formula & symmetry & theory & result \\
\hline
Al$_5$NbTi$_6$ & P2/m, #10 & MACE-MPA-0 (machine-learned potential) & lowest zone-center optical phonon frequency (negative if imaginary) 112.5 1/cm \\
FeNi$_2$ & P2/m, #10 & optPBE-vdW & electronic density of states near the Fermi level (within about 0.2 eV) 0.912 states/eV per atom; spin polarization P close to the Fermi level -62.46 %; maximum atom-resolved spin moment 2.571 μB \\
CdFe$_2$Si & P4/mmm, #123 & r2SCAN+SOC & electronic density of states near the Fermi level (within about 0.2 eV) 0.738 states/eV per atom; maximum atom-resolved spin moment 2.050 μB; largest orbital moment magnitude on any atom 0.055 μB \\
CoPdRuV & Pmmm, #47 & DFT (r2SCAN) & bulk modulus B$_0$ 262 GPa \\